crystal	symmetry	system	method	remark	result
Ge in place of one Si atom 2.7 Å below the Si-terminated hexagonal MoSi2(10-11) surface	-	-	r2SCAN+rVV10 on rescaled rev-vdW-DF2 geometries	the same calculation in rev-vdW-DF2 missed its lab check on pure metals	ΔE<sub>sub</sub> (Ge from Ge(s), Si to Si(s)) 0.64 eV; energy change on moving the impurity to this site from an equivalent site 4.5 Å below the surface -0.02 eV
pair of neutral Cr and Mn atoms in vacuum	-	lowest electronic state found, unrestricted calculation	scalar-relativistic r2SCAN	-	⟨S²⟩ at 1.1 Å 0.76; ⟨S²⟩ at 1.2 Å 0.75; ⟨S²⟩ at 1.3 Å 0.89; ⟨S²⟩ at 1.4 Å 1.02; ⟨S²⟩ at 1.5 Å 1.54; ⟨S²⟩ at 1.6 Å 2.00
amorphous In-Ga-Zn oxide (In:Ga:Zn = 3:1:2)	-	O atom (bonded to 1 In, 1 Ga and 2 Zn; 2.86 Å from the defect) at an O vacancy (charge 0; the missing O was bonded to 1 In, 1 Ga and 2 Zn; nearest metals Ga at 1.8 Å, Zn at 1.9 Å, Zn at 2.4 Å, In at 2.5 Å and In at 3.4 Å)	LAK on r2SCAN geometries	such values missed their lab check; a learned potential made the glass	¹⁷O quadrupole coupling constant (C_Q) -2.72 MHz
substitution step from [VO<sub>2</sub>(OH)<sub>2</sub>]⁻ to [VO<sub>2</sub>F(OH)]⁻ in water (HF consumed, H<sub>2</sub>O released)	-	-	PBE0-D3(BJ)/SMD//B3LYP-D4 with 12 explicit outer waters	not checked against measurements, and ωB97M-V/SMD's mean absolute error on binding constants is 1.8 log units	decimal logarithm of the equilibrium constant K at 25 °C 3.5
first intermediate in the aqueous cleavage of the Si-O bond of Si(OSiH3)F2-OSiH3 (a cluster model of SiO2) by water (helped by H2SO4)	-	3 further explicit waters, etchant at 1 mol/L, its parts already together, associative path; at this point: adduct	B3LYP-D4/C-PCM	-	length of the Si–O bond to the leaving group 1.662 Å
Ge	#194	interstitial Cu at the I3 (T2) stacking fault on (0001), defect charge +1, most favorable bulk site taken as zero	PBEsol on rescaled r2SCAN geometries (VASP)	not checked against measurements; the reference site may not be converged	site energy ΔE for 6-fold Ge coordination, 1.7 Å from the central plane of the planar defect 0.050 eV
the gas-phase dissociative electron attachment e⁻ + InMe2(tBu) → InMe(tBu)⁻ + CH3	-	-	r2SCAN-D4//ωB97X-D3(BJ)	not checked against measurements	thermodynamic threshold (T = 0 K) 1.05 eV
a 4-atom Ta cluster on Si(111), with one CH3 on each top Si atom	-	lowest form found, unreacted with the surface	HSE06+D3(BJ)//r2SCAN+rVV10	the same calculation in r2SCAN+rVV10 missed its lab check; rests on an intact structure that is metastable against reacting with the surface	cluster binding energy per atom with respect to atoms in vacuum (> 0 if bound) 3.99 eV; binding energy relative to separate adsorbed clusters of 2 and 2 atoms (positive if bound) 6.48 eV
wurtzite GaN with Mg on 8.33% of the cation sites and Zr on 8.33% of the cation sites	-	stress-free, one quasi-random Ga40Mg4Zr4N48 cell, lowest unconstrained path found for polarization reversal in 48 formula units	r2SCAN+rVV10	not checked against measurements	polarization switching barrier 102.6 meV per formula unit
Ba-doped m-Hf<sub>0.5</sub>Zr<sub>0.5</sub>O<sub>2</sub> (P21/c), 3.12 cat% Ba, with 1.56% compensating O vacancies	-	epitaxial constraint: polar phase (001), biaxial strain +2%, orientation of lowest energy for this phase, 1 SQS, Zr<sub>16</sub>Hf<sub>15</sub>BaO<sub>63</sub>	r2SCAN+rVV10	-	mean net Bader charge of Ba 1.54 e; mean net Bader charge of Hf 2.72 e; mean net Bader charge of Zr 2.68 e; mean net Bader charge of O -1.35 e
amorphous InGaZnO4 of low density (4.75 g/cm³)	-	In atom (with a share of the trapped electrons; neighbours O at 2.12, 2.17 and 2.63 Å; nearest metal Zn at 2.73 Å; 2.98 Å from the defect) at interstitial H (charge -1; as a hydroxyl; nearest metals In at 2.5 Å, Zn at 2.5 Å, In at 2.8 Å, Ga at 2.9 Å and In at 3.0 Å)	DFT-r2SCAN	such values missed their lab check, which had only other elements; a learned potential made the glass; metals trap two of the electrons, and in HSE06 such forms are almost never as stable as charge +1	nuclear quadrupole interaction constant C_Q(¹¹⁵In) 426 MHz; asymmetry parameter η of the electric field gradient tensor 0.77
amorphous HfO<sub>2</sub> (6.7 F nm⁻²)	-	reaction HfI2* + F* + SiI4(g) → HfI3* + SiFI3(g) at a top Hf atom (originally bonded to 5 F and 1 O), cell area 1.19 nm²	RPBE//r2SCAN+rVV10	not checked against measurements; a state may be metastable; one patch of a glass that a learned potential made; the surface is metastable, as it has a lower form	ΔE of ligand uptake 0.16 eV